Calculated properties

| Formula | Symmetry | Method | Result |
|---|---|---|---|
| Sr2Zn4Ga3Ge | P-4m2 | r2SCAN | n(Ge 4s) per atom summed over filled states 1.7; centre of gravity of the occupied Ge 4s states with respect to the Fermi energy -8.30 eV; n(Ge 4p) per atom summed over filled states 3.4; centre of gravity of the occupied Ge 4p states with respect to the Fermi energy -2.96 eV |
| Ca2Pd5Zn2Bi | P4/mbm | r2SCAN | n(Bi 6p) per atom summed over filled states 3.7; centre of gravity of the occupied Bi 6p states with respect to the Fermi energy -3.36 eV |
| Tl2CuNbS4 | Fddd | r2SCAN+rVV10 | n(S 3p) per atom summed over filled states 4.5; occupied S 3p band center relative to the valence band maximum -2.48 eV |
| Y8PTe3Se3 | R-3m | r2SCAN+rVV10 | n(Y 4d) per atom summed over filled states 2.2; centre of gravity of the occupied Y 4d states with respect to the Fermi energy -3.05 eV; n(P 3p) per atom summed over filled states 3.9; centre of gravity of the occupied P 3p states with respect to the Fermi energy -3.57 eV; n(Te 5s) per atom summed over filled states 1.6; centre of gravity of the occupied Te 5s states with respect to the Fermi energy -12.67 eV |
| Zr2TiAgC | P4/mmm | r2SCAN | n(C 2p) per atom summed over filled states 3.4; centre of gravity of the occupied C 2p states with respect to the Fermi energy -3.33 eV |
| Rb2KCdCl5 | Immm | r2SCAN+rVV10 | n(Rb 4p) per atom summed over filled states 6.0; occupied Rb 4p band center relative to the valence band maximum -8.84 eV; n(K 3p) per atom summed over filled states 6.0; occupied K 3p band center relative to the valence band maximum -12.20 eV; n(Cd 4d) per atom summed over filled states 10; occupied Cd 4d band center relative to the valence band maximum -6.53 eV |
| C3H9Cl3GaSb | Pnma | r2SCAN+rVV10 | n(C 2p) per atom summed over filled states 3.6; occupied C 2p band center relative to the valence band maximum -3.35 eV; n(H 1s) per atom summed over filled states 0.7; occupied H 1s band center relative to the valence band maximum -5.25 eV; n(Cl 3p) per atom summed over filled states 5.5; occupied Cl 3p band center relative to the valence band maximum -1.39 eV |
| Pd7InGa2 | I4/mmm | r2SCAN | n(Ga 4s) per atom summed over filled states 1.2; centre of gravity of the occupied Ga 4s states with respect to the Fermi energy -6.91 eV; n(Ga 4p) per atom summed over filled states 2.0; centre of gravity of the occupied Ga 4p states with respect to the Fermi energy -3.39 eV |
| Rb2AlTe3O12 | R-3m | r2SCAN | n(Rb 4p) per atom summed over filled states 6.0; centre of gravity of the occupied Rb 4p states with respect to the Fermi energy -8.38 eV; n(Al 3p) per atom summed over filled states 0.7; centre of gravity of the occupied Al 3p states with respect to the Fermi energy -4.41 eV; n(Te 5s) per atom summed over filled states 0.7; centre of gravity of the occupied Te 5s states with respect to the Fermi energy -9.95 eV |
| Sn2Se3S | Pmn21 | r2SCAN+rVV10 | n(Sn 5s) per atom summed over filled states 1.2; occupied Sn 5s band center relative to the valence band maximum -7.46 eV; n(Sn 5p) per atom summed over filled states 2.1; n(Se 4p) per atom summed over filled states 4.4; occupied Se 4p band center relative to the valence band maximum -1.93 eV; n(S 3p) per atom summed over filled states 4.6 |
| Sc2CBr2 | P-3m1 | r2SCAN+rVV10 | n(Sc 3d) per atom summed over filled states 1.7; n(C 2p) per atom summed over filled states 3.6; occupied C 2p band center relative to the valence band maximum -1.02 eV; n(Br 4p) per atom summed over filled states 5.4; occupied Br 4p band center relative to the valence band maximum -3.23 eV |
| Hf2Ni3Ga5 | Cmc21 | r2SCAN | n(Hf 5d) per atom summed over filled states 3.1; centre of gravity of the occupied Hf 5d states with respect to the Fermi energy -2.71 eV; n(Ni 3d) per atom summed over filled states 8.8; centre of gravity of the occupied Ni 3d states with respect to the Fermi energy -2.26 eV; n(Ga 4s) per atom summed over filled states 1.1; centre of gravity of the occupied Ga 4s states with respect to the Fermi energy -7.05 eV |
| Rb4H2ClF | P2/m | r2SCAN+rVV10 | n(F 2p) per atom summed over filled states 5.8; occupied F 2p band center relative to the valence band maximum -3.03 eV |
| K2HgMnCl6 | P-1 | r2SCAN+U+rVV10 | n(K 3p) per atom summed over filled states 6.0; occupied K 3p band center relative to the valence band maximum -12.53 eV; n(Hg 5d) per atom summed over filled states 10; occupied Hg 5d band center relative to the valence band maximum -6.11 eV; n(Mn 3d) per atom summed over filled states 5.2; occupied Mn 3d band center relative to the valence band maximum -3.19 eV |
| K2Pb(SeO3)2 | R-3m | r2SCAN | n(K 3p) per atom summed over filled states 6.0; occupied K 3p band center relative to the valence band maximum -12.48 eV; n(Pb 6s) per atom summed over filled states 1.9; occupied Pb 6s band center relative to the valence band maximum -5.63 eV; n(Pb 6p) per atom summed over filled states 0.9; occupied Pb 6p band center relative to the valence band maximum -3.71 eV |
| TaRhPd | Cmcm | r2SCAN | n(Ta 5d) per atom summed over filled states 3.7; centre of gravity of the occupied Ta 5d states with respect to the Fermi energy -3.33 eV; n(Rh 4d) per atom summed over filled states 8.2; centre of gravity of the occupied Rh 4d states with respect to the Fermi energy -3.33 eV; n(Pd 4d) per atom summed over filled states 9.2; centre of gravity of the occupied Pd 4d states with respect to the Fermi energy -3.60 eV |
| BaN4 | P-1 | r2SCAN | n(Ba 5p) per atom summed over filled states 6.0; centre of gravity of the occupied Ba 5p states with respect to the Fermi energy -14.15 eV; n(N 2p) per atom summed over filled states 3.3; centre of gravity of the occupied N 2p states with respect to the Fermi energy -7.41 eV |
| LuRuGe | Pnma | r2SCAN | n(Lu 5d) per atom summed over filled states 2.1; centre of gravity of the occupied Lu 5d states with respect to the Fermi energy -2.60 eV; n(Lu 4f) per atom summed over filled states 14; centre of gravity of the occupied Lu 4f states with respect to the Fermi energy -4.53 eV; n(Ru 4d) per atom summed over filled states 7.5; centre of gravity of the occupied Ru 4d states with respect to the Fermi energy -2.08 eV |
| CsCuAlF6 | Pnma | r2SCAN+U | n(F 2p) per atom summed over filled states 5.7; occupied F 2p band center relative to the valence band maximum -3.03 eV |
| ScRh4In3 | I4/mmm | r2SCAN | n(Sc 3d) per atom summed over filled states 1.7; centre of gravity of the occupied Sc 3d states with respect to the Fermi energy -2.89 eV; n(Rh 4d) per atom summed over filled states 8.5; centre of gravity of the occupied Rh 4d states with respect to the Fermi energy -2.72 eV; n(In 5s) per atom summed over filled states 1.0; centre of gravity of the occupied In 5s states with respect to the Fermi energy -6.99 eV |
| Mn3SbTe3 | P63/m | r2SCAN+rVV10 | n(Te 5s) per atom summed over filled states 1.9; centre of gravity of the occupied Te 5s states with respect to the Fermi energy -11.76 eV; n(Te 5p) per atom summed over filled states 4.6; centre of gravity of the occupied Te 5p states with respect to the Fermi energy -3.28 eV |
| Sr3In3Al2 | C2/m | r2SCAN | n(In 5s) per atom summed over filled states 1.4; centre of gravity of the occupied In 5s states with respect to the Fermi energy -5.16 eV; n(In 5p) per atom summed over filled states 2.5; centre of gravity of the occupied In 5p states with respect to the Fermi energy -1.84 eV; n(Al 3p) per atom summed over filled states 2.4; centre of gravity of the occupied Al 3p states with respect to the Fermi energy -2.59 eV |
| Ba2Au3InAl4 | P-4m2 | r2SCAN | n(Ba 5p) per atom summed over filled states 5.9; centre of gravity of the occupied Ba 5p states with respect to the Fermi energy -13.29 eV; n(Au 5d) per atom summed over filled states 9.6; centre of gravity of the occupied Au 5d states with respect to the Fermi energy -5.06 eV; n(In 5s) per atom summed over filled states 1.1; centre of gravity of the occupied In 5s states with respect to the Fermi energy -5.86 eV |
| SrAgAlGe2 | I-4m2 | r2SCAN | n(Ge 4p) per atom summed over filled states 3.3; centre of gravity of the occupied Ge 4p states with respect to the Fermi energy -3.45 eV |
| CsPdTc2O8 | C2/m | r2SCAN | n(Cs 5p) per atom summed over filled states 6.0; occupied Cs 5p band center relative to the valence band maximum -8.21 eV; n(Pd 4d) per atom summed over filled states 8.6; occupied Pd 4d band center relative to the valence band maximum -1.94 eV; n(Tc 4d) per atom summed over filled states 4.3; occupied Tc 4d band center relative to the valence band maximum -6.86 eV |
| BaIn2Al | Cmcm | r2SCAN | n(Ba 5p) per atom summed over filled states 5.9; centre of gravity of the occupied Ba 5p states with respect to the Fermi energy -14.18 eV; n(In 5s) per atom summed over filled states 1.3; centre of gravity of the occupied In 5s states with respect to the Fermi energy -5.19 eV; n(In 5p) per atom summed over filled states 2.2; centre of gravity of the occupied In 5p states with respect to the Fermi energy -2.69 eV |
| Li2CuI3 | Cc | r2SCAN+rVV10 | n(Cu 3d) per atom summed over filled states 9.9; occupied Cu 3d band center relative to the valence band maximum -0.93 eV; n(I 5p) per atom summed over filled states 5.6; occupied I 5p band center relative to the valence band maximum -2.86 eV |
| LaYAsS | R3m | r2SCAN+rVV10 | n(As 4p) per atom summed over filled states 3.8; centre of gravity of the occupied As 4p states with respect to the Fermi energy -2.86 eV; n(S 3p) per atom summed over filled states 4.6; centre of gravity of the occupied S 3p states with respect to the Fermi energy -4.86 eV |
| ZrTi2InB | P4/mmm | r2SCAN | n(In 5p) per atom summed over filled states 2.6; centre of gravity of the occupied In 5p states with respect to the Fermi energy -2.03 eV; n(B 2p) per atom summed over filled states 2.7; centre of gravity of the occupied B 2p states with respect to the Fermi energy -2.42 eV |
| V6Zn2C | P-62m | r2SCAN | n(V 3d) per atom summed over filled states 4.0; centre of gravity of the occupied V 3d states with respect to the Fermi energy -1.55 eV; n(Zn 3d) per atom summed over filled states 9.9; centre of gravity of the occupied Zn 3d states with respect to the Fermi energy -7.14 eV; n(C 2p) per atom summed over filled states 3.5; centre of gravity of the occupied C 2p states with respect to the Fermi energy -4.50 eV |
| C10H16CdN2O4S4 | P-1 | r2SCAN+rVV10 | n(C 2p) per atom summed over filled states 2.9; occupied C 2p band center relative to the valence band maximum -4.50 eV; n(O 2p) per atom summed over filled states 4.8; occupied O 2p band center relative to the valence band maximum -3.54 eV; n(S 3p) per atom summed over filled states 3.0; occupied S 3p band center relative to the valence band maximum -3.05 eV |
| Ag2ReCl6 (silver hexachlororhenate) | R-3 | r2SCAN+rVV10 | n(Ag 4d) per atom summed over filled states 9.9; occupied Ag 4d band center relative to the valence band maximum -2.16 eV; n(Re 5d) per atom summed over filled states 5.0; occupied Re 5d band center relative to the valence band maximum -3.25 eV; n(Cl 3p) per atom summed over filled states 5.4; occupied Cl 3p band center relative to the valence band maximum -3.35 eV |